rev-vdW-DF2+U+SOC run on MnNiTe2O8 (P-3m1, no. 164), on the lattice of MnNiSe2O8 finished: net moment = 0.58 μB per atom